Co_5/Si(100)-p(2×2), clean, asymmetric dimers, unreacted with the surface by r2SCAN+rVV10 (remark: this method missed its lab check; an atom lies within the surface; rests on an intact structure that is metastable against reacting with the surface; the flat form isn't level) → energy of the heaped or upright form relative to the flat-lying form -0.71 eV